DFT results

1. Sc2InGaAl2N6 (No. 5), under 16 GPa pressure: GGA-PBEsol cell volume per atom 9.6 Å3/atom
2. ordered Ge0.5Sn2.5N4 (No. 6): GGA-PBE cell volume per atom 16.2 Å3/atom